{"formula": "amorphous InGaZnO4 of low density (5.24 g/cm³)", "case": "O atom (bonded to 2 In and 2 Zn; 3.36 Å from the defect) at an O vacancy holding one H (charge +1; as H on metal; the missing O was bonded to 1 In, 1 Ga and 1 Zn; nearest metals Ga at 1.6 Å, Zn at 2.1 Å, In at 2.5 Å, Zn at 3.0 Å and In at 3.6 Å)", "xc": "r2SCAN", "remark": "not checked against measurements; a learned potential made the glass; without the cell's charged background, about 0.2 eV higher per unit of positive charge; with the core hole its sign may differ", "initial-state O 1s binding-energy shift (relative to its element's mean in the defect-free film) [eV]": -0.30, "initial-state O 1s binding-energy shift (relative to the same atom without the defect) [eV]": 0.02}